Computed values

Compound & Case & Method & Remark & ΔE$_{f}$ [Ru(s), CH$_{4}$(g), H$_{2}$O(g), H$_{2}$(g) reference] [eV] \\
\hline
Ru(dmbd)(CO)2 adsorbed on Ru(10-15) & dmbd: 2,3-dimethylbutadiene & r2SCAN+rVV10//rev-vdW-DF2 & the same calculation in rev-vdW-DF2 missed its lab check; a bond is so stretched that an adsorbate may be little more than its pieces & 5.17 \\